Calculated properties

ScICl (C2/m) by rev-vdW-DF2 -> volume per atom 27.3 Å³/atom